Calculated properties

With rev-vdW-DF2//r2SCAN+rVV10, we obtain for the reaction H* + H* → H2(g) (recombinative desorption) at neighbouring atoms of two dimers in one row (Si-H and Ge-H) on otherwise clean Si₀.₇₅Ge₀.₂₅(001)(2×1) of an unrelaxed epilayer lattice-locked to silicon, −1.0% biaxial strain (cell cross-section 2.36 nm² parallel to the surface) (remark: r2SCAN+rVV10 missed its lab check on barriers; one random arrangement of the alloy) an activation barrier of 1.43 eV and a reverse barrier (from the adsorbed products) of 0.51 eV.